| Formula | Symmetry | System | Method | Remark | Result | experimental value |
|---|---|---|---|---|---|---|
| pristine (110) surface of rutile TiO2 | - | ordered monolayer of the amine C6H7N (R-NH2 → RNH2*, R = phenyl), 5.23 molecules per square nanometre, with 2 in the computational cell | rev-vdW-DF2 | this kind of calculation missed its lab check; sensitive to the slab's thickness; such tilts were far too large; not every molecule is bonded to the surface | mean tilt of the tails from the surface normal 57 degrees | - |
| free-standing (011) slab of polar orthorhombic (Pca21) ZrO2 with 8 cation layers | - | uncapped clean surfaces, c-axis polar | r²SCAN on r²SCAN+rVV10 geometries | not checked against measurements; it may have no barrier to the lower form; only metastable | vacuum level at the polarization's positive face minus that at its negative face -1.73 eV | - |
| porous OSG (SiCOH) with CH3/Si = 2/3 (Si27C18O45H54 cell) | - | reaction Si-O + CH3OH → Si-OCH3 + H-O of one molecule with one Si-O bond, one representative site, d(Si–O) = 1.61 Å, ∠Si–O–Si = 143°, attacked Si bound to 4 O, leaving O to 2 Si | PBE0-D3(BJ) on r²SCAN+rVV10 geometries | the glass is a bond-switching model | calculated gap of the cell at Γ (before the molecule comes) 7.70 eV; calculated gap of the cell at Γ (with the molecule beside it, before it reacts) 7.10 eV; calculated gap of the cell at Γ (in the product) 7.63 eV | - |
| Q³ α-cristobalite SiO2(101) surface (4.9 SiOH nm⁻²) | - | band of the bend of OH bonded to Si (2 modes per cell) at the reacting site after the step Hf-O-H* + GaMe3 → Hf-O-GaMe2* + CH4 (earlier: HfCl4 binds at O-H and loses Cl as HCl, then H2O replaces the grafted group's Cl with OH, releasing HCl (three times)), simulation cell of 1.6 nm² | rev-vdW-DF2 | such values missed their lab check in r2SCAN+rVV10; the product may have lower forms | harmonic wavenumber (intensity-weighted mean) 1032 cm-1 | - |
| hydroxylated monoclinic (-111) HfO2 with surface densities of 2.3 × 10¹⁴ cm⁻² terminal OH, 2.3 × 10¹⁴ cm⁻² bridging OH and 2.3 × 10¹⁴ cm⁻² H2O | - | N atom (in C9H17N2Zr; bonded to 2 C and Zr; N-C 1.45 Å, N-Zr 2.10 Å) of the adsorbed product of the step O-H* + ZrCp(NMe2)3 → O-Zr(C5H5)(NMe2)2* + HNMe2, adsorption density 0.76 nm⁻² | r²SCAN+rVV10 | the product may have lower forms | height above the adsorbate-free surface's top heavy atom 2.2 Å | - |
| loss of one H atom from adsorbed CH3NH to the Pt(111) surface, leaving CH2NH* and H* | - | - | rev-vdW-DF2 | this method missed its lab check | activation barrier from the adsorbed reactant 0.62 eV | - |
| GaP:Te (F-43m, N_Te = 3.9×10²⁰ cm⁻³, 1.56% of P sites) | - | neutral dopants arranged periodically, fixed undoped r2SCAN cell, without spin-orbit interaction | r2SCAN | the same calculation in HSE06 missed its lab check | calculated change in the band gap on doping (between the host-like band edges) -0.022 eV | - |
| AsB | F-43m, #216 | hydrostatic pressure fixed at 8 GPa | RPBE | - | lattice constant a 4.748 Å | AsB (cubic, F-43m) at ambient pressure: a = 4.777 Å (298 K) |
| α-Al2O3 | R-3c, #167 | carbon–silicon defect pair (C_{Al}–Si_{Al}), charge +1, spin 1/2, about C3 symmetry, nucleus: C with 3 O at 1.39 Å, part of the defect and with the most spin | r²SCAN on HSE06 geometries | in a test radical the isotropic part was over 25% off the all-electron value | isotropic ¹³C hyperfine coupling a 439 MHz; axial ¹³C hyperfine coupling b (A∥ = a + 2b) 83.9 MHz | - |
| reaction Ni(tmeda)Cl2* + Al(N(CH3)2)2* → Ni(tmeda)Cl* + Al(N(CH3)2)2Cl* on Al-terminated NiAl(100) | - | tmeda: tetramethylethylenediamine | RPBE//rev-vdW-DF2 | this method puts whole depositions too far uphill | reaction energy (each species adsorbed separately) -0.53 eV | - |
| BiSbTe3 | P2/m, #10 | boron at an interstitial site, ordered alloy | HSE06 + a hydrogenic model with r²SCAN's band mass | an unsure finite-size correction; a lower state may be missing; spin-orbit coupling matters here, and is left out; this method missed its lab check | transition level above valence band (+1/0) 0.63 eV; transition level below conduction band (+1/0) 0.00 eV | - |
| Pca2₁ Hf0.5Zr0.5O2 with 12.5% Ti on the cation sites | - | (111) film with ε_xx = ε_yy = 0% in the film plane, one Hf14Zr14Ti4O64 SQS supercell, homogeneous reversal, former spacer layers carrying the polarization afterwards and former polar layers acting as spacers | r2SCAN | not checked against measurements | energy of the reversed state relative to the start, with the dopants left in place -1.3 meV per formula unit; spontaneous polarization (half the charge switched along c) 45.6 μC/cm² | - |
| transformation of H2O plus Si(OH)(GeH3)2(SiH3) into Si(OH)2(GeH3)(SiH3) plus GeH4 under aqueous conditions | - | un-ionized molecules at 1 M in pure water, without explicit solvation | ωB97M-V/SMD//B3LYP-D4 | checked against only a few measurements | Gibbs energy of reaction at 25 °C -85.2 kJ/mol; electronic energy of reaction -67.2 kJ/mol | - |
| gas-phase conversion of Mo(NH2)2Cl2 to Mo(NH2)3Cl via protonolysis by NH3 with release of HCl | - | - | collision-limit rate theory on ωB97M-V//ωB97X-D3(BJ) | this method missed its lab check on rates; no saddle was found, and the real rate may be far lower; the pair may be trapped as a complex | log10 of an upper bound on the rate constant in cm³ molecule⁻¹ s⁻¹ (100 °C, high-pressure limit) -19.6; log10 of an upper bound on the rate constant in cm³ molecule⁻¹ s⁻¹ (200 °C, high-pressure limit) -17.4; log10 of an upper bound on the rate constant in cm³ molecule⁻¹ s⁻¹ (300 °C, high-pressure limit) -16.0; log10 of an upper bound on the rate constant in cm³ molecule⁻¹ s⁻¹ (400 °C, high-pressure limit) -14.9 | - |
| atomic silicon (one atom) on free-standing single-layer graphene with one V_C defect | - | - | r²SCAN+rVV10 | r2SCAN+rVV10 missed the one such barrier measured | energy relative to an adatom on the pristine sheet (at the transition state for passing through) -7.38 eV | - |
| surface decomposition of SiCl3I* to SiCl3* + I* on the Si termination of Mo5Si3(110) | - | - | optB88-vdW//rev-vdW-DF2 | not checked against measurements | reaction energy (each species adsorbed separately) -1.86 eV | - |
| reaction Hf(MeCp)(NH3)* → Hf(MeCp)(NH2)* + H* on Hf/N-terminated HfN(100) | - | - | r²SCAN+rVV10//rev-vdW-DF2 | the same calculation in rev-vdW-DF2 missed its lab check; the barrier may be too low, as DFT didn't follow the whole path | activation barrier from the adsorbed reactant 0.20 eV | - |
| amorphous indium gallium zinc oxide with an atomic ratio of In:Ga:Zn = 2:3:1 | - | O atom (bonded to 2 In and 1 Ga; 2.24 Å from the defect) at an O vacancy (charge +2; the missing O was bonded to 1 In and 2 Ga; nearest metals Ga at 1.9 Å, In at 2.0 Å, Ga at 2.2 Å, In at 2.9 Å and Ga at 3.6 Å) | LAK on r²SCAN geometries | such values missed their lab check; a learned potential made the glass; includes a lasting rearrangement of the glass | quadrupole coupling C_Q of ¹⁷O 6.30 MHz | - |
| amorphous ZrSiO4 with one added Mo atom | - | charge state +5, E_F at midgap, averaged over the lowest-energy site of each cell | r2SCAN | not checked against measurements; a learned potential made the glass | solution energy (against bulk Mo) 1.99 eV; solution energy (against a free Mo atom) -3.63 eV | - |
| beta-Ga2O3 | C2/m | Mg on Ga's site next to Zn on Ga's site, charge -1, spin 1/2, on the Ga site with 4 O at a mean 1.84 Å and the Ga site with 6 O at a mean 2.00 Å, about C1 symmetry, nucleus: Mg with 6 O at 2.01 to 2.14 Å, part of the defect, 2.07 Å from the atom with the most spin | r²SCAN on HSE06 geometries | - | quadrupole coupling eQVzz/h of ²⁵Mg -3.53 MHz; net spin on the atom (in its Voronoi cell) -0.004 electrons | - |
| amorphous-phase MgSiO3 | - | reaction Mg-O + NH3 → Mg-NH2 + H-O of one molecule with one Mg-O bond, for one 1.91 Å bond chosen for a low-energy transition state, attacked Mg bonded to 5 O, leaving O bonded to 1 Si and 2 Mg at 88° and 170° to that bond | r²SCAN on r²SCAN+rVV10 geometries | barely checked against measurements; a learned potential made the glass; other bonds change too; probably about 0.2 eV too low, to judge by coupled cluster on molecules; the search is unsure in glasses with a metal; includes the molecule's move from another atom, where it may react more easily; the attacked bond doesn't fully break | activation barrier (from the molecule's lowest state beside the bond) 1.21 eV | - |
| oxygen interstitial (O_i) in the vicinity of the SiO2–4H-SiC(1-100) interface | - | on the amorphous SiO2 side of interface 2 at 0.1 Å, 3 Si neighbours in the +2 state and 2 Si in the -2 state, Fermi level at the valence-band maximum of 4H-SiC, isolated O2 molecules as reservoir | HSE06 | one site in one model; includes a wider rearrangement of the stack; the defect moves or rebonds away from this site; not checked against measurements | formation energy (charge +1) -2.48 eV | - |
| Ga-Zn-O in the amorphous phase (Ga:Zn at. ratio 1:1) | - | O atom (bonded to 2 Ga and 2 Zn; 2.51 Å from the defect) at interstitial H (charge -1; as H on metal; nearest metals Ga at 1.6 Å, Zn at 2.2 Å, Ga at 2.5 Å, Zn at 2.9 Å and Zn at 3.0 Å) | r2SCAN | not checked against measurements; a learned potential made the glass; usually not the lowest form at this charge; without the cell's charged background, about 0.2 eV higher per unit of positive charge; with the core hole its sign may differ | initial-state O 1s binding-energy shift (relative to its element's mean in the defect-free film) 0.26 eV; initial-state O 1s binding-energy shift (relative to the same atom without the defect) -0.62 eV | - |
| p(2×1)-O/Mo(110) (0.5 ML, threefold hollow) | - | C atom (in C3H8N; bonded to 3 H and N) of reacted Zr(NEtMe)4 (split into C9H24N3Zr (on Mo and O) and C3H8N (on Mo)), adsorption density 0.55 nm⁻² | r²SCAN on r²SCAN+rVV10 geometries | other products may be lower | Bader charge of C (ground state) 0.29 e; Bader charge of C (with the core hole, counting its charge) -0.80 e; adsorbate's gain of Bader electrons with the core hole (which overstates the charge transfer) 0.51 | - |